| Crystal | Space group | Method | V/N [Å3/atom] |
|---|---|---|---|
| B2P | R32 | GGA-PBE | 10.9 |
| CsCr2F6 | Pnma | r2SCAN+U | 15.4 |
| LiGe2N3 | Cmc21 | r²SCAN | 11.0 |
| Pb2HfO4 | I4/mmm | HSE06 | 15.5 |
| Na4Ba3N | P63/m | r²SCAN | 42.5 |
| Rb2AlCrO4 | C2 | GGA-PBE | 16.5 |
| GeAsTe | R3m | r2SCAN+D4 | 26.8 |
| Cs4Ni3PtO8 | Cm | r²SCAN | 22.6 |